According to optB86b-vdW, FeCo<sub>3</sub>Pt<sub>2</sub> in P2/m, #10 has a theoretical band gap of 0.00 eV.
At the r²SCAN0 level, LiTiPdGa in F-43m, #216 shows a theoretical band gap of 1.88 eV.
At the DFT-PBEsol level, SnO<sub>2</sub> (stannic oxide) in Pbca, #61 shows a theoretical band gap of 1.21 eV. In experiments on SnO2 (phase not stated), the band gap is 3.5 eV (approximate value, undoped n-type).
According to MVS, RbKS5 in Cm (at 4.5 GPa) has a theoretical band gap of 1.62 eV.